{"compound": "CH₃CH₂I(a) → C₂H₅(a) + I(a) on the Ru(0001) surface with a preadsorbed oxygen density of 9.8 atoms/nm²", "system": "1.02 nm² cell", "method": "optB88-vdW//rev-vdW-DF2", "remark": "the same calculation in rev-vdW-DF2 missed its lab check on clean surfaces' barriers; a structure isn't fully relaxed; any barrier to entering the layer is left out", "energy of the activated complex relative to the reactant in the gas phase [eV]": -0.58}
{"compound": "reaction Ti(N(CH3)2)3(Cp)* → Ti(CH3NCH2)(N(CH3)2)2(Cp)* + H* on Si-terminated C54-TiSi2(111) precovered with 3.3 N(CH3)2 per nm²", "system": "1.82 nm² cell", "method": "RPBE//rev-vdW-DF2", "remark": "the surface itself rearranges", "energy of the activated complex relative to the reactant in the gas phase [eV]": 2.15}
{"compound": "CH₃CH₂OH* dissociation to CH₃CH₂O* and H* on the Mo(110) surface with 2.3 preadsorbed EtCp ligands per nm²", "system": "1.75 nm² cell", "method": "optB88-vdW//rev-vdW-DF2", "remark": "the same calculation in rev-vdW-DF2 missed its lab check on clean surfaces' barriers; any barrier to entering the layer is left out", "energy of the activated complex relative to the reactant in the gas phase [eV]": -0.45}
{"compound": "elementary step *CH₃CH(CH₃)OH → *CH₃CH(CH₃)O + *H on Ir(111) in the presence of 1.9 adsorbed MeCp per nm²", "system": "1.61 nm² cell", "method": "r2SCAN+rVV10//rev-vdW-DF2", "remark": "the same calculation in rev-vdW-DF2 missed its lab check on clean surfaces' barriers; any barrier to entering the layer is left out", "energy of the activated complex relative to the reactant in the gas phase [eV]": -0.21}